First-principles data

crystal & symmetry & case & method & remark & result \\
\hline
dried non-crystalline SiO2 featuring exposed, strained Si sites and free OH groups at an areal density of 1.4 nm⁻² & - & reaction [C4H9S]* + Hf(NMe2)4 → NMe2* + [C4H9S]Hf(NMe2)3 (Hf(NMe2)4 = tetrakis(dimethylamido)hafnium) at a full inhibitor layer of butanethiol (bound by BuSH → C4H9S* + H*; 0.7 per nm²), A = 1.45 nm², P = 10 Pa & transition-state theory on r²SCAN+rVV10 & not checked against measurements; an unconfirmed saddle; one patch of a glass that a learned potential made; the separated products may be too high; the slab has a lower form; with estimated vibrations & log10 of the net rate per site in s⁻¹ at 150 °C, ignoring competing reactions -7.4; log10 of the net rate per site in s⁻¹ at 250 °C, ignoring competing reactions -4.5; log10 of the net rate per site in s⁻¹ at 350 °C, ignoring competing reactions -5.0 \\
CHCN–NiSi(010) adsorption system (nickel/silicon surface termination, Miller indices in the b < a < c setting) & - & - & optB88-vdW//rev-vdW-DF2 & the same calculation in rev-vdW-DF2 missed its lab check & formation energy E_f with respect to gaseous CH4, NH3 and H2 3.03 eV \\
bulk YF3 & Pnma & etch reaction YF3(s) + Hhfac(g) → YF2(hfac)(g) + HF(g) & r²SCAN+rVV10 & - & energy of the overall reaction per atom removed 4.01 eV \\
elementary step CH3C(CH)OH* + * → CH3C(CH)O* + H* on Ir(111) & - & - & optB88-vdW//rev-vdW-DF2 & not checked against measurements & reaction energy E_rxn, non-interacting separate adsorbates -0.59 eV \\